DFT results

[PBEsol] Sc4AsSb2Bi [P2/m], at p = 1 GPa: electronic density of states near the Fermi level (within about 0.2 eV) = 0.191 states/eV per atom
[HSE06] LiAlSiGeO6 [P2], +0.5% biaxial strain in the (010) plane: distance from lithium to the furthest atom in its first coordination sphere = 2.019 Å, strain perpendicular to the (010) plane = -0.716 %
[HISS] Hf2ReS3Se3 [Cm]: calculated band gap = 0.00 eV
[PBEsol] SmPt2Zn2 [P4/mmm], +0.8% biaxial strain in the (110) plane (remark: doubtful): electronic density of states near the Fermi level (within about 0.2 eV) = 2.399 states/eV per atom
[HISS] CeGd2In3 [P4/mmm]: electronic density of states near the Fermi level (within about 0.2 eV) = 0.521 states/eV per atom, spin polarisation near the Fermi level = 39.39 %, largest local spin magnetic moment μ_spin = 7.352 Bohr magnetons
[LDA+U] FeCl2F6 [R-3]: electronic density of states near the Fermi level (within about 0.2 eV) = 0.593 states/eV per atom, spin polarisation near the Fermi level = 96.13 %, largest local spin magnetic moment μ_spin = 2.733 Bohr magnetons
[HSE06] Cd2CoPtN [P4/mmm]: electronic density of states near the Fermi level (within about 0.2 eV) = 0.241 states/eV per atom, G_Hill = 35.27 GPa, modulus of elasticity (Hill average) = 97.07 GPa, elastic stiffness constant C11 = 169.9 GPa, elastic stiffness constant C12 = 69.99 GPa, elastic stiffness constant C13 = 89.04 GPa
[r2SCAN+D3(BJ)] Ta2Sn3S10 [P-3m1], on the lattice of Ta2Sn3Se10: average nearest-neighbor distance ⟨dNN⟩ = 2.564 Å, avg. NN distance at the S site (3 neighbors) = 2.565 Å
[mBEEF] CrMn3Ni2 [Amm2], at p = 8 GPa: calculated band gap = 0.00 eV
[PBEsol] Mo2V2C3 [R3m]: volume = 10.3 Å3/atom
[r²SCAN] Sc4SbS3 [I4/mmm], at the lattice parameters of Sc4AsS3: average nearest-neighbor distance ⟨dNN⟩ = 2.589 Å, avg. NN distance at the Sb site (6 neighbors) = 2.694 Å
[PBEsol] Sr2SiCN4 [C2/m], (001)-plane biaxial strain: -1.6% (remark: without LO-TO splitting): highest optical phonon frequency at Γ = 2017 cm^-1
[r²SCAN] CdPtF6 [P-31c]: density = 6.371 g/cc, average nearest-neighbor distance ⟨dNN⟩ = 1.980 Å, cell parameter a = 5.076 Å, length of lattice vector c = 9.848 Å, avg. NN distance at the Cd site (6 neighbors) = 2.232 Å [experimental value: CdPtF6 (LiSbF6 type, R-3): density 6.28 g/cm³ (powder)]
[AK13] In2Ga5P5Sb2 [R3m]: average electron effective mass = 0.21 m_0
[MS-B86bl] Mn3Si4 [I4/mmm], AFM stacking of FM (100) layers (remark: doubtful): largest local spin magnetic moment μ_spin = 0.677 Bohr magnetons
[MS-B86bl] ScFe5 [P6/mmm] (remark: doubtful: it includes the strain energy of another functional's geometry): ΔEf = -0.01 eV per atom
[LAK] spinel Ni2GeO4: largest local spin magnetic moment μ_spin = 1.668 Bohr magnetons [experimental value: ordered moment 2.2 μB (cubic, for Ni, 4.2 K)]
[r2SCAN+SOC] Pd6AuCu [P4/mmm], +1.2% uniaxial strain along [001] (remark: doubtful): electronic density of states near the Fermi level (within about 0.2 eV) = 1.013 states/eV per atom
[B3PW91] In2GaAlAs4 [P3m1]: calculated band gap = 0.94 eV
[HSE12] NbI5 [P-1]: calculated band gap = 1.56 eV [experimental value: NbI5 (phase not stated): band gap 1.0 eV]
[PBEsol] Rb2Al2BiAsH2 [Pm], -2.4% uniaxial strain along [010], other dimensions held (remark: doubtful): hole effective mass mh* harmonically averaged over directions = 0.223 m_0
[HSE12s] Nb2GaC [R-3m], at the lattice parameters of V2GaC: calculated band gap = 0.00 eV
[EAM (force field)] Ti4PdCu [P4/mmm], on the lattice of Zr4PdCu: elastic stiffness constant C11 = 81.67 GPa, elastic stiffness constant C12 = 62.23 GPa, elastic stiffness constant C13 = 66.97 GPa, elastic stiffness constant C33 = 57.68 GPa, elastic stiffness constant C44 = 32.43 GPa
[PET-OMat-S (machine-learned potential)] Zr2PtIr3Si4 [P-4m2], at the lattice parameters of Zr2PtNi3Si4: elastic stiffness constant C44 = 74.74 GPa, polycrystalline Poisson's ratio ν (Hill average) = 0.392, polycrystalline longitudinal sound velocity = 5.909 km/s, transverse sound velocity vt of the polycrystalline aggregate = 2.493 km/s, Debye temperature from elastic constants = 345.8 K